Calculated properties

LaCoIn₅ [No. 123], neutral antisite In on the Co sublattice, 28-atom supercell / GGA-PBEsol / mean density of states in a window of roughly ±0.4 eV centred on E_F: 0.481 states/eV per atom
Hf₅Te₄ [No. 87], Hf-site Ba (12-fold site), 1 of 15 replaced / GGA-PBEsol / mean density of states in a window of roughly ±0.4 eV centred on E_F: 0.577 states/eV per atom
ScZrF₆ [No. 225], Zr-site Hf, 1 of 4 replaced / WC / mean density of states in a window of roughly ±0.4 eV centred on E_F: 0.540 states/eV per atom
TaNbW₂ [No. 47], neutral Nb-site vacancy, 32-atom supercell / WC / mean density of states in a window of roughly ±0.4 eV centred on E_F: 0.739 states/eV per atom